Relaxed structures from a DFT study of W(NtBu)2(NMe2)2 adsorbed on bare GaN(10-10)

They can include metastable forms and reference structures, such as a clean host or a free molecule. Learned potentials proposed many of the starting structures, and made any amorphous part.

A slab (C12Ga88H30N92W), relaxed in r2SCAN+rVV10 with the first 88 atoms held:
223
Lattice="14.069 0 0 -4.8031 12.853 0 0 0 33" pbc="T T F"
N 3.445 1.013 5
N 9.403 2.182 5
N 1.293 3.35 5
N 7.251 4.519 5
N -0.86 5.687 5
N 5.099 6.856 5
N 11.057 8.024 5
N 2.946 9.193 5
N 8.905 10.361 5
N 0.794 11.529 5
N 6.753 12.698 5
Ga 12.874 1.059 5.248
Ga 4.763 2.227 5.248
Ga 10.721 3.396 5.248
Ga 2.611 4.564 5.248
Ga 8.569 5.732 5.248
Ga 0.458 6.901 5.248
Ga 6.417 8.069 5.248
Ga -1.694 9.238 5.248
Ga 4.264 10.406 5.248
Ga -3.846 11.575 5.248
Ga 2.112 12.743 5.248
Ga 10.024 0.594 5.796
Ga 1.913 1.762 5.796
Ga 7.872 2.93 5.796
Ga -0.239 4.099 5.796
Ga 5.719 5.267 5.796
Ga -2.392 6.436 5.796
Ga 3.567 7.604 5.796
Ga 9.525 8.773 5.796
Ga 1.415 9.941 5.796
Ga 7.373 11.11 5.796
Ga -0.738 12.278 5.796
N 0.483 0.445 5.881
N 6.441 1.613 5.881
N 12.4 2.782 5.881
N 4.289 3.95 5.881
N 10.247 5.119 5.881
N 2.137 6.287 5.881
N 8.095 7.455 5.881
N -0.016 8.624 5.881
N 5.943 9.793 5.881
N -2.168 10.961 5.881
N 3.791 12.129 5.881
N 10.475 1.009 7.729
N 2.364 2.178 7.729
N 8.323 3.346 7.729
N 0.212 4.514 7.729
N 6.17 5.683 7.729
N -1.94 6.851 7.729
N 4.018 8.02 7.729
N 9.976 9.188 7.729
N 1.866 10.357 7.729
N 7.824 11.525 7.729
N -0.287 12.694 7.729
Ga 5.942 1.153 7.779
Ga 11.9 2.322 7.779
Ga 3.789 3.49 7.779
Ga 9.748 4.659 7.779
Ga 1.637 5.827 7.779
Ga 7.595 6.995 7.779
Ga -0.515 8.164 7.779
Ga 5.443 9.332 7.779
Ga -2.667 10.501 7.779
Ga 3.291 11.669 7.779
Ga 9.249 12.838 7.779
N 7.502 0.431 8.649
Ga 2.98 0.585 8.622
N 13.46 1.599 8.649
Ga 8.939 1.754 8.622
N 5.35 2.768 8.649
Ga 0.828 2.922 8.622
N 11.308 3.936 8.649
Ga 6.787 4.091 8.622
N 3.197 5.104 8.649
Ga -1.324 5.259 8.622
N 9.156 6.273 8.649
Ga 4.634 6.428 8.622
N 1.045 7.441 8.649
Ga 10.592 7.596 8.622
N 7.003 8.61 8.649
Ga 2.482 8.765 8.622
N -1.107 9.778 8.649
Ga 8.44 9.933 8.622
N 4.851 10.947 8.649
Ga 0.33 11.101 8.622
N -3.26 12.115 8.649
Ga 6.288 12.27 8.622
N 3.454 1.002 10.488
Ga 12.992 1.165 10.508
N 9.408 2.187 10.473
Ga 4.885 2.328 10.507
N 1.294 3.348 10.481
Ga 10.841 3.509 10.505
N 7.257 4.513 10.485
Ga 2.726 4.675 10.501
N -0.858 5.685 10.482
Ga 8.689 5.844 10.51
N 5.103 6.862 10.477
Ga 0.577 7.014 10.51
N 11.058 8.025 10.48
Ga 6.538 8.186 10.511
N 2.942 9.198 10.477
Ga -1.573 9.35 10.51
N 8.906 10.364 10.482
Ga 4.379 10.517 10.507
N 0.791 11.532 10.473
Ga -3.719 11.684 10.513
N 6.746 12.703 10.484
Ga 2.224 12.844 10.495
Ga 1.891 1.73 11.345
Ga -0.267 4.07 11.347
Ga 5.694 5.245 11.336
Ga 3.539 7.584 11.339
Ga 7.346 11.09 11.345
N 0.46 0.423 11.405
Ga 9.993 0.59 11.366
N 6.435 1.579 11.409
N 12.374 2.759 11.403
Ga 7.862 2.897 11.366
N 4.268 3.933 11.382
N 10.226 5.099 11.405
N 2.117 6.265 11.4
Ga 11.654 6.415 11.352
N 8.076 7.441 11.405
N -0.043 8.599 11.397
Ga 9.506 8.754 11.354
N 5.917 9.78 11.409
Ga 1.369 9.925 11.361
N -2.19 10.937 11.408
N 3.765 12.124 11.405
Ga -0.754 12.235 11.387
N 10.461 1.026 13.244
N 2.38 2.196 13.243
N 8.344 3.337 13.243
N 0.226 4.526 13.248
N 6.19 5.717 13.237
N 4.045 8.038 13.242
N 1.883 10.367 13.199
N 7.844 11.545 13.247
Ga 0.017 0.003 13.337
Ga 5.939 1.172 13.292
Ga 11.913 2.333 13.323
Ga 3.807 3.519 13.294
Ga 9.765 4.674 13.327
Ga 1.654 5.849 13.33
N -1.916 6.873 13.251
Ga 7.623 7.029 13.334
Ga -0.489 8.223 13.339
N 10.012 9.213 13.254
Ga 5.468 9.361 13.341
Ga 3.309 11.661 13.275
N -0.262 12.698 13.263
Ga -2.59 10.521 13.355
Ga 6.676 3.992 13.832
Ga 2.351 8.653 13.831
Ga 2.87 0.471 13.879
Ga 0.699 2.8 13.872
Ga -1.454 5.144 13.87
Ga 4.505 6.313 13.865
Ga 10.472 7.483 13.877
Ga 8.332 9.825 13.875
Ga 6.163 12.164 13.855
N 13.446 1.589 14.139
Ga 8.874 1.702 14.103
N 5.356 2.783 14.064
N 11.298 3.924 14.143
N 3.192 5.094 14.132
N 9.151 6.266 14.137
N 1.041 7.434 14.126
N 7.005 8.618 14.141
N 4.834 10.957 14.15
Ga 0.315 11.051 14.141
N -3.255 12.111 14.142
N 7.46 0.375 14.216
N -1.066 9.799 14.159
H 2.879 10.238 15.798
H 3.671 2.544 15.919
N 1.112 11.421 15.994
N 8.936 1.738 16.075
H 11.063 1.74 16.125
H 1.348 9.301 16.061
H 10.295 0.119 16.209
W 7.178 0.348 16.348
H 7.905 3.57 16.291
C 1.91 10.212 16.313
H 9.677 3.699 16.382
C 10.219 1.166 16.524
H 5.483 4.081 16.618
C 8.812 3.085 16.657
H -0.74 12.203 16.657
N 5.91 1.465 16.791
H -0.606 10.443 16.761
H 3.194 1.147 16.931
C 3.592 2.164 16.938
C -0.064 11.385 16.899
H 2.129 10.181 17.381
H 2.891 2.792 17.493
H 10.277 1.17 17.613
C 4.979 2.22 17.596
C 5.435 3.684 17.633
H 8.739 3.023 17.748
N 3.099 12.51 17.808
H 0.251 11.483 17.941
H 6.411 3.776 18.11
H 4.713 4.276 18.199
H 4.5 10.273 18.285
H 5.606 11.645 18.373
C 4.792 11.134 18.889
H 4.571 0.626 19.009
C 4.919 1.659 19.018
C 3.6 12.08 19.086
H 9.653 0.983 19.442
H 2.176 10.443 19.361
H 5.908 1.687 19.476
H 4.233 2.25 19.628
C 8.831 0.448 19.914
H 5.163 10.775 19.851
C 2.488 11.358 19.864
H 7.994 1.137 20.034
H 1.62 12.009 19.975
H 9.162 0.127 20.904
H 2.85 11.087 20.858

A slab (C12Ga88H30N92W), relaxed in r2SCAN+rVV10 with the first 88 atoms held:
223
Lattice="14.069 0 0 -4.8031 12.853 0 0 0 33" pbc="T T F"
N 3.445 1.013 5
N 9.403 2.182 5
N 1.293 3.35 5
N 7.251 4.519 5
N -0.86 5.687 5
N 5.099 6.856 5
N 11.057 8.024 5
N 2.946 9.193 5
N 8.905 10.361 5
N 0.794 11.529 5
N 6.753 12.698 5
Ga 12.874 1.059 5.248
Ga 4.763 2.227 5.248
Ga 10.721 3.396 5.248
Ga 2.611 4.564 5.248
Ga 8.569 5.732 5.248
Ga 0.458 6.901 5.248
Ga 6.417 8.069 5.248
Ga -1.694 9.238 5.248
Ga 4.264 10.406 5.248
Ga -3.846 11.575 5.248
Ga 2.112 12.743 5.248
Ga 10.024 0.594 5.796
Ga 1.913 1.762 5.796
Ga 7.872 2.93 5.796
Ga -0.239 4.099 5.796
Ga 5.719 5.267 5.796
Ga -2.392 6.436 5.796
Ga 3.567 7.604 5.796
Ga 9.525 8.773 5.796
Ga 1.415 9.941 5.796
Ga 7.373 11.11 5.796
Ga -0.738 12.278 5.796
N 0.483 0.445 5.881
N 6.441 1.613 5.881
N 12.4 2.782 5.881
N 4.289 3.95 5.881
N 10.247 5.119 5.881
N 2.137 6.287 5.881
N 8.095 7.455 5.881
N -0.016 8.624 5.881
N 5.943 9.793 5.881
N -2.168 10.961 5.881
N 3.791 12.129 5.881
N 10.475 1.009 7.729
N 2.364 2.178 7.729
N 8.323 3.346 7.729
N 0.212 4.514 7.729
N 6.17 5.683 7.729
N -1.94 6.851 7.729
N 4.018 8.02 7.729
N 9.976 9.188 7.729
N 1.866 10.357 7.729
N 7.824 11.525 7.729
N -0.287 12.694 7.729
Ga 5.942 1.153 7.779
Ga 11.9 2.322 7.779
Ga 3.789 3.49 7.779
Ga 9.748 4.659 7.779
Ga 1.637 5.827 7.779
Ga 7.595 6.995 7.779
Ga -0.515 8.164 7.779
Ga 5.443 9.332 7.779
Ga -2.667 10.501 7.779
Ga 3.291 11.669 7.779
Ga 9.249 12.838 7.779
N 7.502 0.431 8.649
Ga 2.98 0.585 8.622
N 13.46 1.599 8.649
Ga 8.939 1.754 8.622
N 5.35 2.768 8.649
Ga 0.828 2.922 8.622
N 11.308 3.936 8.649
Ga 6.787 4.091 8.622
N 3.197 5.104 8.649
Ga -1.324 5.259 8.622
N 9.156 6.273 8.649
Ga 4.634 6.428 8.622
N 1.045 7.441 8.649
Ga 10.592 7.596 8.622
N 7.003 8.61 8.649
Ga 2.482 8.765 8.622
N -1.107 9.778 8.649
Ga 8.44 9.933 8.622
N 4.851 10.947 8.649
Ga 0.33 11.101 8.622
N -3.26 12.115 8.649
Ga 6.288 12.27 8.622
Ga 7.034 0.004 10.51
N 3.446 1.014 10.48
Ga 12.995 1.176 10.511
N 9.399 2.188 10.477
Ga 4.884 2.34 10.51
N 1.294 3.354 10.482
Ga 10.835 3.507 10.507
N 7.248 4.522 10.473
Ga 2.738 4.673 10.513
N -0.867 5.693 10.484
Ga 8.681 5.833 10.495
N 5.108 6.845 10.488
Ga 0.576 7.008 10.508
N 11.061 8.029 10.473
Ga 6.539 8.171 10.507
N 2.947 9.191 10.481
Ga -1.575 9.351 10.506
N 8.91 10.355 10.484
Ga 4.379 10.518 10.5
N 0.795 11.528 10.482
Ga -3.727 11.687 10.51
N 6.756 12.705 10.477
Ga 9.996 0.574 11.339
Ga -0.266 4.079 11.345
Ga 3.544 7.572 11.345
Ga 1.386 9.913 11.347
Ga 7.348 11.088 11.336
N 0.463 0.431 11.405
N 6.413 1.589 11.398
Ga 1.893 1.744 11.354
N 12.373 2.769 11.409
Ga 7.826 2.914 11.361
N 4.267 3.926 11.409
N 10.222 5.114 11.406
Ga 5.703 5.224 11.388
N 2.113 6.266 11.405
Ga 11.646 6.433 11.367
N 8.088 7.421 11.408
N -0.042 8.601 11.404
Ga 9.515 8.739 11.365
N 5.921 9.776 11.381
N -2.189 10.942 11.405
N 3.771 12.108 11.4
Ga -0.761 12.258 11.352
N 10.502 1.028 13.243
N 8.34 3.357 13.2
N 0.231 4.536 13.247
N -1.957 6.87 13.248
N 4.034 8.038 13.242
N 9.997 9.18 13.242
N 1.88 10.369 13.248
N 7.843 11.561 13.236
Ga 0.01 0.019 13.334
Ga 5.967 1.212 13.339
N 2.399 2.202 13.255
Ga 11.924 2.351 13.341
Ga 9.765 4.651 13.275
N 6.195 5.687 13.264
Ga 1.671 5.845 13.337
Ga 7.591 7.014 13.291
Ga -0.504 8.176 13.325
Ga 5.46 9.363 13.292
Ga -2.651 10.517 13.326
Ga 3.308 11.692 13.33
N -0.263 12.716 13.251
Ga 3.867 3.51 13.355
Ga 8.807 1.642 13.831
Ga 8.33 9.836 13.83
Ga 2.86 0.472 13.877
Ga 0.719 2.815 13.875
Ga -1.45 5.154 13.857
Ga 4.523 6.314 13.879
Ga 2.352 8.643 13.871
Ga 0.199 10.987 13.87
Ga 6.159 12.156 13.865
N 7.497 0.423 14.127
N 13.461 1.609 14.141
Ga 6.772 4.04 14.142
N 3.201 5.101 14.143
N 1.03 7.432 14.139
Ga 10.523 7.546 14.106
N 7.011 8.627 14.06
N -1.118 9.767 14.144
N 4.846 10.936 14.131
N -3.265 12.109 14.136
N 5.39 2.788 14.16
N 11.29 3.946 14.15
N 9.111 6.216 14.217
H 9.352 3.244 15.795
H 5.295 8.38 15.875
N 7.572 4.405 15.996
H 7.833 2.289 16.064
H -1.376 7.611 16.143
N 10.566 7.595 16.078
H -2.133 5.986 16.223
C 8.386 3.207 16.313
W 8.814 6.196 16.349
H 9.518 9.418 16.285
H -2.781 9.564 16.379
C -2.219 7.031 16.538
H 7.089 9.915 16.604
H 5.712 5.165 16.666
C 10.429 8.942 16.654
H 5.866 3.407 16.764
N 7.529 7.3 16.774
C 6.397 4.354 16.903
H 4.817 6.965 16.862
C 5.204 7.987 16.887
H 8.608 3.179 17.381
H 4.488 8.6 17.439
H -2.169 7.036 17.627
C 6.58 8.048 17.567
C 7.029 9.513 17.617
H 10.354 8.885 17.745
N 9.531 5.527 17.822
H 6.714 4.451 17.945
H 7.999 9.606 18.106
H 6.298 10.1 18.176
H 10.946 3.31 18.355
H 12.037 4.694 18.434
C 11.222 4.184 18.947
H 6.153 6.447 18.968
C 6.499 7.481 18.985
C 10.018 5.12 19.114
H 8.601 3.478 19.385
H 11.249 6.892 19.46
H 7.479 7.51 19.461
H 5.8 8.069 19.586
H 11.585 3.845 19.921
C 8.902 4.398 19.885
C 10.423 6.358 19.928
H 8.029 5.044 19.982
H 9.58 7.044 20.021
H 9.255 4.136 20.885
H 10.74 6.057 20.929

A slab (C12Ga88H30N92W), relaxed in r2SCAN+rVV10 with the first 88 atoms held:
223
Lattice="14.069 0 0 -4.8031 12.853 0 0 0 33" pbc="T T F"
N 3.445 1.013 5
N 9.403 2.182 5
N 1.293 3.35 5
N 7.251 4.519 5
N -0.86 5.687 5
N 5.099 6.856 5
N 11.057 8.024 5
N 2.946 9.193 5
N 8.905 10.361 5
N 0.794 11.529 5
N 6.753 12.698 5
Ga 12.874 1.059 5.248
Ga 4.763 2.227 5.248
Ga 10.721 3.396 5.248
Ga 2.611 4.564 5.248
Ga 8.569 5.732 5.248
Ga 0.458 6.901 5.248
Ga 6.417 8.069 5.248
Ga -1.694 9.238 5.248
Ga 4.264 10.406 5.248
Ga -3.846 11.575 5.248
Ga 2.112 12.743 5.248
Ga 10.024 0.594 5.796
Ga 1.913 1.762 5.796
Ga 7.872 2.93 5.796
Ga -0.239 4.099 5.796
Ga 5.719 5.267 5.796
Ga -2.392 6.436 5.796
Ga 3.567 7.604 5.796
Ga 9.525 8.773 5.796
Ga 1.415 9.941 5.796
Ga 7.373 11.11 5.796
Ga -0.738 12.278 5.796
N 0.483 0.445 5.881
N 6.441 1.613 5.881
N 12.4 2.782 5.881
N 4.289 3.95 5.881
N 10.247 5.119 5.881
N 2.137 6.287 5.881
N 8.095 7.455 5.881
N -0.016 8.624 5.881
N 5.943 9.793 5.881
N -2.168 10.961 5.881
N 3.791 12.129 5.881
N 10.475 1.009 7.729
N 2.364 2.178 7.729
N 8.323 3.346 7.729
N 0.212 4.514 7.729
N 6.17 5.683 7.729
N -1.94 6.851 7.729
N 4.018 8.02 7.729
N 9.976 9.188 7.729
N 1.866 10.357 7.729
N 7.824 11.525 7.729
N -0.287 12.694 7.729
Ga 5.942 1.153 7.779
Ga 11.9 2.322 7.779
Ga 3.789 3.49 7.779
Ga 9.748 4.659 7.779
Ga 1.637 5.827 7.779
Ga 7.595 6.995 7.779
Ga -0.515 8.164 7.779
Ga 5.443 9.332 7.779
Ga -2.667 10.501 7.779
Ga 3.291 11.669 7.779
Ga 9.249 12.838 7.779
N 7.502 0.431 8.649
Ga 2.98 0.585 8.622
N 13.46 1.599 8.649
Ga 8.939 1.754 8.622
N 5.35 2.768 8.649
Ga 0.828 2.922 8.622
N 11.308 3.936 8.649
Ga 6.787 4.091 8.622
N 3.197 5.104 8.649
Ga -1.324 5.259 8.622
N 9.156 6.273 8.649
Ga 4.634 6.428 8.622
N 1.045 7.441 8.649
Ga 10.592 7.596 8.622
N 7.003 8.61 8.649
Ga 2.482 8.765 8.622
N -1.107 9.778 8.649
Ga 8.44 9.933 8.622
N 4.851 10.947 8.649
Ga 0.33 11.101 8.622
N -3.26 12.115 8.649
Ga 6.288 12.27 8.622
N 3.451 1.011 10.481
Ga 12.994 1.173 10.504
N 9.408 2.175 10.487
Ga 4.884 2.337 10.506
N 1.296 3.349 10.481
Ga 10.839 3.507 10.509
N 7.252 4.524 10.482
Ga 2.734 4.676 10.509
N -0.858 5.686 10.479
Ga 8.688 5.848 10.511
N 5.089 6.865 10.487
Ga 0.581 7.011 10.506
N 11.057 8.026 10.48
Ga 6.527 8.18 10.509
N 2.946 9.192 10.477
Ga -1.57 9.348 10.507
N 8.898 10.364 10.479
Ga 4.373 10.507 10.492
N 0.805 11.517 10.487
Ga -3.728 11.682 10.504
N 6.756 12.704 10.47
Ga 2.23 12.847 10.505
Ga 1.89 1.735 11.345
Ga 7.847 2.907 11.344
Ga 5.689 5.251 11.349
Ga 9.497 8.752 11.342
Ga -0.757 12.245 11.346
N 0.462 0.425 11.395
Ga 10.019 0.562 11.37
N 6.423 1.591 11.398
N 12.376 2.762 11.404
N 4.272 3.928 11.403
Ga -0.262 4.077 11.351
N 10.225 5.103 11.406
N 2.115 6.263 11.39
Ga 11.656 6.414 11.351
N 8.066 7.443 11.408
Ga 3.52 7.594 11.389
N -0.04 8.6 11.389
N 5.909 9.79 11.412
Ga 1.4 9.893 11.389
N -2.191 10.942 11.397
Ga 7.341 11.105 11.358
N 3.785 12.1 11.404
N 2.385 2.192 13.247
N 8.345 3.369 13.249
N 0.241 4.539 13.246
N -1.904 6.875 13.247
N 10 9.207 13.242
N 7.819 11.538 13.215
N 10.496 0.995 13.251
Ga 5.959 1.176 13.32
Ga 11.916 2.34 13.327
Ga 3.813 3.515 13.333
Ga 9.775 4.69 13.338
N 6.194 5.706 13.254
Ga 1.669 5.891 13.321
Ga 7.62 7.028 13.339
N 4.028 8.048 13.251
Ga -0.439 8.187 13.322
Ga 5.464 9.321 13.279
N 1.893 10.356 13.251
Ga -2.633 10.52 13.326
Ga 3.264 11.698 13.263
N -0.269 12.709 13.25
Ga -4.803 12.85 13.308
Ga 8.828 1.64 13.848
Ga 2.851 0.464 13.87
Ga 0.703 2.81 13.864
Ga 6.661 3.979 13.872
Ga -1.439 5.148 13.873
Ga 4.505 6.33 13.869
Ga 10.487 7.487 13.871
Ga 8.327 9.838 13.851
Ga 0.224 10.979 13.875
N 7.503 0.426 14.104
N 13.456 1.589 14.124
N 5.348 2.761 14.139
N 11.307 3.933 14.136
N 3.195 5.104 14.121
N 9.156 6.284 14.141
N 1.09 7.473 14.108
N 6.994 8.632 14.141
N -1.105 9.771 14.12
N -3.273 12.105 14.129
Ga 6.279 12.24 14.131
Ga 2.464 8.739 14.24
N 4.8 10.929 14.226
N 3.131 9.337 16.047
N 6.504 12.224 16.039
H 2.228 6.718 16.107
H 0.46 8.47 16.063
H 8.643 12.167 16.066
H 10.35 1.238 16.225
H 7.597 1.648 16.248
H 7.824 10.575 16.166
W 4.452 10.724 16.218
H 12.105 1.3 16.43
H 5.885 8.169 16.37
C 7.772 11.63 16.466
H 1.21 12.554 16.464
C 11.208 0.704 16.636
H 0.649 9.993 16.946
C 2.598 7.134 17.042
C 0.848 8.922 16.973
H 3.666 6.92 17.133
C 2.344 8.642 17.136
N 3.723 12.056 17.081
C 7.852 1.577 17.306
C 6.121 8.549 17.363
H 7.216 8.57 17.44
H 8.869 1.927 17.479
C 1.398 12.589 17.541
N 5.567 9.877 17.567
H 7.853 11.641 17.558
H 11.062 0.636 17.722
C 7.661 0.132 17.784
H 0.298 8.5 17.818
H 7.172 2.225 17.862
H 2.082 6.623 17.86
H 5.538 0.482 17.984
H 1.176 11.62 17.982
H 5.739 7.858 18.127
C 2.762 9.087 18.54
H 2.726 10.169 18.648
H 3.765 8.746 18.787
C 5.913 10.406 18.87
H 5.655 11.459 18.937
H 6.985 10.286 19.063
C 7.993 0.067 19.281
H 2.072 8.646 19.263
H 9.017 0.403 19.458
H 5.377 9.864 19.662
H 3.082 11.909 19.674
H 7.319 0.727 19.831
